Crystal; Symmetry; Theory; Result
YbAu2In4; P21/m; r²SCAN; "N_5d(EF) of Yb in states/(eV·Yb atom) 0.31; N_4f(EF) of Yb in states/(eV·Yb atom) 0.86; N_5d(EF) of Au in states/(eV·Au atom) 0.059; N_5s(EF) of In in states/(eV·In atom) 0.074; N_5p(EF) of In in states/(eV·In atom) 0.25"
scandium platinum silicide (ScPtSi); P-62m; r²SCAN; "N_3d(EF) of Sc in states/(eV·Sc atom) 0.52; N_5d(EF) of Pt in states/(eV·Pt atom) 0.28; N_3p(EF) of Si in states/(eV·Si atom) 0.25"
NiTeS; P3m1; r2SCAN+rVV10; "N_3d(EF) of Ni in states/(eV·Ni atom) 0.44; N_5s(EF) of Te in states/(eV·Te atom) 0.018; N_5p(EF) of Te in states/(eV·Te atom) 0.39; N_3p(EF) of S in states/(eV·S atom) 0.25"
CeOs2; Fd-3m; r²SCAN; "N_5d(EF) of Ce in states/(eV·Ce atom) 0.41; N_4f(EF) of Ce in states/(eV·Ce atom) 1.12; N_5d(EF) of Os in states/(eV·Os atom) 0.49"